Computed values

PBEsol predicts that vanadium palladium silver sulfide (V₂PdAgS₄) in P-3m1 has a V/N of 15.8 Å³/atom.

r2SCAN+SOC predicts that intermetallic VRu₃ in P6₃/mmc has a V/N of 13.4 Å³/atom.